According to r2SCAN, scheelite-type NaTcO4 [I41/a] has a mean Na on-site force constant of 27 N/m, a mean Tc on-site force constant of 1111 N/m and a mean O on-site force constant of 278 N/m.
According to r2SCAN, Zn3WN4 [I-42m] has a mean Zn on-site force constant of 142 N/m, a mean W on-site force constant of 764 N/m and a mean N on-site force constant of 282 N/m.
According to r2SCAN+U, hexagonal YMO [P6₃cm] has a mean Y on-site force constant of 248 N/m, a mean Mn on-site force constant of 272 N/m and a mean O on-site force constant of 190 N/m.
At the r2SCAN+rVV10 level, BaSrZnS3 [Pnma] shows a mean Ba on-site force constant of 79 N/m, a mean Sr on-site force constant of 77 N/m, a mean Zn on-site force constant of 104 N/m and a mean S on-site force constant of 97 N/m.
At the r2SCAN level, Ba₃SrN₂F₂ [Cm] shows a mean Ba on-site force constant of 85 N/m, a mean Sr on-site force constant of 93 N/m, a mean N on-site force constant of 70 N/m and a mean F on-site force constant of 29 N/m.
According to r2SCAN, Mn₅Ge₂ [Ibam] has a mean Mn on-site force constant of 100 N/m and a mean Ge on-site force constant of 138 N/m.
According to r2SCAN+U, Ba2InMoO6 [I4/mmm] has a mean Ba on-site force constant of 98 N/m, a mean In on-site force constant of 272 N/m, a mean Mo on-site force constant of 474 N/m and a mean O on-site force constant of 161 N/m.
At the r2SCAN level, Ba₅Pt₂O₉ [P321] shows a mean Ba on-site force constant of 102 N/m, a mean Pt on-site force constant of 617 N/m and a mean O on-site force constant of 151 N/m.
According to r2SCAN, MgTiIr₂ [Fm3̄m] has a mean Mg on-site force constant of 168 N/m, a mean Ti on-site force constant of 196 N/m and a mean Ir on-site force constant of 224 N/m.
According to r2SCAN, Tm(SeO₃)F [P2₁/c] has a mean Tm on-site force constant of 236 N/m, a mean Se on-site force constant of 549 N/m, a mean O on-site force constant of 230 N/m and a mean F on-site force constant of 124 N/m.
At the r2SCAN+rVV10 level, Ba4SnTe5 [I4] shows a mean Ba on-site force constant of 60 N/m, a mean Sn on-site force constant of 40 N/m and a mean Te on-site force constant of 56 N/m.
At the r2SCAN level, Ba2Nb15O32 [R-3] shows a mean Ba on-site force constant of 49 N/m, a mean Nb on-site force constant of 385 N/m and a mean O on-site force constant of 191 N/m.
According to r2SCAN+rVV10, GeAsP [C2] has a mean Ge on-site force constant of 207 N/m, a mean As on-site force constant of 154 N/m and a mean P on-site force constant of 168 N/m.
According to r2SCAN, CaMnSn [P4/nmm] has a mean Ca on-site force constant of 59 N/m, a mean Mn on-site force constant of 82 N/m and a mean Sn on-site force constant of 102 N/m.
According to r2SCAN+rVV10, Cs₂SeBr₄Cl₂ [I4/mmm] has a mean Cs on-site force constant of 27 N/m, a mean Se on-site force constant of 175 N/m, a mean Br on-site force constant of 52 N/m and a mean Cl on-site force constant of 52 N/m.
According to r2SCAN+U, AgNiIrF₆ [P3̄1c] has a mean Ag on-site force constant of 56 N/m, a mean Ni on-site force constant of 227 N/m, a mean Ir on-site force constant of 624 N/m and a mean F on-site force constant of 140 N/m.